| Compound | Space group | Theory | Remark | Static k value |
|---|---|---|---|---|
| TaPO₅ | P4/nmm | PBEsol | - | 12.7 |
| TaBiO₅ | C2/c | r²SCAN | - | 9.2 |
| CsGaSe₂ | C2/c | r²SCAN | - | 8.2 |
| B6PAs3Sb2 | P3m1 | PBEsol | doubtful | 10.6 |